Calculated properties

[MACE-MPA-0 (machine-learned potential)] ordered KIn₀.₂₅Ga₀.₇₅S₂ (P1, No. 1): transverse speed of sound in a polycrystal = 2.243 km/s, elastic Debye temperature = 247.1 K
[DFT-PBEsol] ordered AlP₀.₂₅As₀.₅Sb₀.₂₅ (I4̄2m, No. 121): transverse speed of sound in a polycrystal = 3.234 km/s, elastic Debye temperature = 373.5 K
[PET-OMat-S (machine-learned potential)] Co1 Fe2 Nb3 Ti6 (Cmmm, No. 65): transverse speed of sound in a polycrystal = 2.741 km/s, elastic Debye temperature = 369.1 K
[PET-OMat-S (machine-learned potential)] ordered Ba₀.₅Sr₀.₅Mg₅Ni₂ (C2/m, No. 12): transverse speed of sound in a polycrystal = 2.479 km/s, elastic Debye temperature = 292.6 K